{"formula": "Hf4O", "sg": "Pm-3m", "xc": "MACE-MPA-0 (machine-learned potential)", "compression modulus [GPa]": 142}